With hybrid DFT (HSE06), we obtain for Mo₈Cr (space group I4/mmm) an atomic volume of 15.0 Å3/atom.
Calculations on V3Mo (space group Immm) with MACE-MPA-0 (machine-learned potential) yield an atomic volume of 14.0 Å3/atom.
With hybrid DFT (HSE06), we obtain for RbKSb2S4 (space group C2) an atomic volume of 32.3 Å3/atom.
With DFT (r2SCAN), we obtain for MoPd₈ (space group I4/mmm) an atomic volume of 14.9 Å3/atom.
With DFT (r2SCAN), we obtain for Pu₄Sb₃P (space group Pm3̄m) an atomic volume of 29.4 Å3/atom.
Calculations on PtGaAl4 (space group I41/amd) with PET-OMat-S (machine-learned potential) yield an atomic volume of 17.9 Å3/atom.
With DFT-PBEsol, we obtain for ZrTa₂NbN₄ (space group P4mm) an atomic volume of 10.8 Å3/atom.
Calculations on FePt₄ (space group I4/m) with MEAM (force field) yield an atomic volume of 14.4 Å3/atom.